r2SCAN+rVV10 predicts that tetragonal ZnCdMg2Se4 [I-42m] has a cv at 298 K of 0.344 J g⁻¹ K⁻¹.
DFT-r2SCAN gives IrSe2F [C2/m] a cv at 298 K of 0.246 J g⁻¹ K⁻¹.
r2SCAN+rVV10 gives La3CuSiSe7 [P63] a cv at 298 K of 0.266 J g⁻¹ K⁻¹.
DFT-r2SCAN gives tetragonal EuLi2GeS4 [I-42m] a cv at 298 K of 0.481 J g⁻¹ K⁻¹.
DFT-r2SCAN gives Sr2Cu(BO3)2 [P21/c] a cv at 298 K of 0.525 J g⁻¹ K⁻¹.
r2SCAN+rVV10 gives orthorhombic AgLaSrSe3 [Pnma] a cv at 298 K of 0.254 J g⁻¹ K⁻¹.
DFT-r2SCAN gives monazite-type lead selenate a cv at 298 K of 0.327 J g⁻¹ K⁻¹.
DFT-r2SCAN gives trigonal PdZnMgF6 [P-31c] a cv at 298 K of 0.614 J g⁻¹ K⁻¹.
r2SCAN+rVV10 predicts that tetragonal SnGa4Ba4Se12 [P-421c] has a cv at 298 K of 0.265 J g⁻¹ K⁻¹.
DFT-r2SCAN gives Ba3YIrO6 [R-3c] a cv at 298 K of 0.295 J g⁻¹ K⁻¹.
r2SCAN+rVV10 gives rhombohedral cadmium chloride [R-3m] a cv at 298 K of 0.388 J g⁻¹ K⁻¹.
r2SCAN+U predicts that HP-vanadyl pyrophosphate has a cv at 298 K of 0.675 J g⁻¹ K⁻¹.
r2SCAN+rVV10 gives antifluorite Rb2S [Fm-3m] a cv at 298 K of 0.360 J g⁻¹ K⁻¹.
DFT-r2SCAN predicts that orthorhombic ThSO6H2 [Pnma] has a cv at 298 K of 0.434 J g⁻¹ K⁻¹.
r2SCAN+U+rVV10 predicts that saltonseaite (MnNaK3Cl6) [R-3c] has a cv at 298 K of 0.645 J g⁻¹ K⁻¹.
DFT-r2SCAN predicts that fergusonite samarium niobate has a cv at 298 K of 0.372 J g⁻¹ K⁻¹.
r2SCAN+rVV10 predicts that TaF5 [Pnma] has a cv at 298 K of 0.437 J g⁻¹ K⁻¹.
r2SCAN+rVV10 predicts that monoclinic PbSr4I4 [C2/m] has a cv at 298 K of 0.208 J g⁻¹ K⁻¹.
DFT-r2SCAN gives orthorhombic SrSbF5 [Pbcm] a cv at 298 K of 0.505 J g⁻¹ K⁻¹.
DFT-r2SCAN gives triclinic SrBi6O20P4 [P-1] a cv at 298 K of 0.313 J g⁻¹ K⁻¹.
r2SCAN+U gives Cr2MoSiO6 [P1] a cv at 298 K of 0.543 J g⁻¹ K⁻¹.
r2SCAN+rVV10 predicts that tetragonal In2BeSe4 [I-42m] has a cv at 298 K of 0.288 J g⁻¹ K⁻¹.
r2SCAN+rVV10 predicts that orthorhombic GaBiSr2Se5 [Cmc21] has a cv at 298 K of 0.255 J g⁻¹ K⁻¹.
r2SCAN+rVV10 predicts that B1 strontium selenide has a cv at 298 K of 0.291 J g⁻¹ K⁻¹.
DFT-r2SCAN gives rhombohedral KBBF [R-3c] a cv at 298 K of 0.902 J g⁻¹ K⁻¹.
r2SCAN+rVV10 predicts that Cd4Te3Se [P-43m] has a cv at 298 K of 0.213 J g⁻¹ K⁻¹.
DFT-r2SCAN gives Ba3SiO5 [I4/mcm] a cv at 298 K of 0.347 J g⁻¹ K⁻¹.
r2SCAN+U gives triclinic ZnFeC2O6 [P-1] a cv at 298 K of 0.644 J g⁻¹ K⁻¹.
DFT-r2SCAN gives orthorhombic AgNa3O2 [Ibam] a cv at 298 K of 0.634 J g⁻¹ K⁻¹.
DFT-r2SCAN gives hexagonal MnLa4OS6 [P63mc] a cv at 298 K of 0.339 J g⁻¹ K⁻¹.
DFT-r2SCAN predicts that orthorhombic CuCaO2 [Cmcm] has a cv at 298 K of 0.603 J g⁻¹ K⁻¹.
DFT-r2SCAN gives tetragonal aluminum tantalate [I41/a] a cv at 298 K of 0.374 J g⁻¹ K⁻¹.